Task: estimate the HSE06 result for the Rb$_5$GeP$_3$ (101) surface in Pnma, No. 62 (outermost layer RbP, subsurface 2 Rb, from the bulk band edges).
Answer: E$_{vac}$ − E$_{VBM}$ 2.89 eV

Task: estimate the r²SCAN with HSE06 band edges result for the S$_{Zn}$ defect in spinel ZnSc$_2$S$_4$ (remark: further charges may be stable).
Answer: no. of unpaired e⁻ (charge +2) 0.00, no. of unpaired e⁻ (charge +1) 1 and no. of unpaired e⁻ (charge 0) 0.00

Task: estimate the r²SCAN+rVV10 with HSE06 band edges result for the V$_{P}$ defect in strontium scandium phosphide (Sr$_3$ScP$_3$) in P2$_1$/c, No. 14 (site multiplicity 4, Wyckoff letter e, coordinates 0.38 0.08 0.66).
Answer: (+3/+2) thermodynamic transition level above the valence band edge 0.09 eV, (+3/+2) thermodynamic transition level below the conduction band edge 2.25 eV, (+2/+1) thermodynamic transition level above the valence band edge 1.12 eV, (+2/+1) thermodynamic transition level below the conduction band edge 1.23 eV, (+1/0) thermodynamic transition level above the valence band edge 2.24 eV and donor ionization energy (+1/0) 0.11 eV

Task: estimate the PBE0 result for the (Si$_{Hf}$ + W$_{Hf}$) complex in ordered Hf$_{0.5}$Zr$_{0.5}$O$_2$ in Pc, No. 7 (ordered alloy).
Answer: association energy for (Si$_{Hf}$-W$_{Hf}$)$^{•••}$ formed from Si$_{Hf}^{•}$ + W$_{Hf}^{••}$ (positive if bound) 0.32 eV, association energy for (Si$_{Hf}$-W$_{Hf}$)$^{••}$ formed from Si$_{Hf}^{×}$ + W$_{Hf}^{••}$ (positive if bound) 0.72 eV, association energy for (Si$_{Hf}$-W$_{Hf}$)$^{•}$ formed from Si$_{Hf}^{×}$ + W$_{Hf}^{•}$ (positive if bound) 0.50 eV, association energy for (Si$_{Hf}$-W$_{Hf}$)$^{×}$ formed from Si$_{Hf}^{×}$ + W$_{Hf}^{×}$ (positive if bound) 0.08 eV and association energy for (Si$_{Hf}$-W$_{Hf}$)′ formed from Si$_{Hf}^{×}$ + W$_{Hf}$′ (positive if bound) 0.41 eV

Task: estimate the r²SCAN+rVV10 result for the Bi$_3$Se$_2$S$_2$ (110) surface in C2/m, No. 12 (outermost layer Se, subsurface Bi).
Answer: directionally averaged tensile surface stress -0.2 N/m

Task: estimate the HSE06 result for the (F$_{O}$ + O$_{i}$) complex in corundum (Al$_2$O$_3$) (remark: the host may rearrange around F_O–O_i(+2)).
Answer: association energy for (F$_{O}$-O$_{i}$)$^{••}$ formed from F$_{O}^{•}$ + O$_{i}^{•}$ (positive if bound) 0.12 eV

Q: What does r²SCAN give for the (10-11) surface of SnNbS2 in P63/mmc (ending in Sn over S)?
A: The electron work function is 4.28 eV.

Q: What does r²SCAN give for the rock-salt HoSe (111) surface (outermost layer a half-occupied layer of Se, subsurface Ho)?
A: The surface energy σ is 0.97 J m-2.